First-principles data

Task: estimate the RPBE result for Sr_{K} in KAgO2 in Cmcm (25% Sr-doped).
Answer: net spin moment of the cell 0.903 μB and largest spin moment on one atom 0.165 μB